Within rev-vdW-DF2, the elementary step CH₂CHCH* + * → CH₂CCH* + H* on Ni₂Al₃(101̄1) with Al termination (remark: not checked against measurements) is found to have a reaction energy relative to isolated adsorbed species, without coadsorbate interactions of -0.09 eV.
a freestanding (100)-oriented film of TiO₂ in the α-PbO₂ structure (Pbcn, 6 cation layers thick) (1 adsorbed H₂O per face per 27 Å² surface unit cell, indices based on a 4.5 × 5.5 × 4.9 Å unit cell) was studied in PBEsol on r²SCAN+rVV10 geometries (remark: not checked against measurements; sensitive to the arrangement of H), where its size of the vacuum-level shift from one face to the other equals 0.00 eV.
W on In's site next to a vacancy of Ga in InGaZnO4 [P2/m] (Ga and Zn ordered in rows, charge -1, spin 1/2, on the In site with 6 O at a mean 2.19 Å, about C1 symmetry, nucleus: In with 6 O at 2.13 to 2.31 Å, 3.34 Å from the atom with the most spin) was studied in DD-PBE0 on HSE06 geometries (remark: sensitive to the k-mesh; the isotropic part lacks core polarization), where its Fermi contact hyperfine parameter a of ¹¹⁵In equals 348 MHz and its axial component of the ¹¹⁵In hyperfine tensor, (A∥ − a_iso)/2 equals 5.20 MHz.
Within ωB97M-V//ωB97X-D3(BJ), the gas-phase reaction MoO2(acac)2 + SiH(NH2)3 → MoH(O)2(acac) + Si(NH2)3(OC(CH3)(CHC(O)(CH3))) (second reactant: a molecular model of a hydride on nitride; surface modeled: silicon nitride; acac: acetylacetonate) (remark: not checked against measurements) is found to have an enthalpy change of the reaction at 298 K of 35.6 kJ mol⁻¹, a ΔG_rxn (100 °C, 1 bar) of 25.8 kJ mol⁻¹, a ΔG_rxn (200 °C, 1 bar) of 23.4 kJ mol⁻¹, a ΔG_rxn (300 °C, 1 bar) of 21.1 kJ mol⁻¹ and a ΔG_rxn (400 °C, 1 bar) of 18.8 kJ mol⁻¹.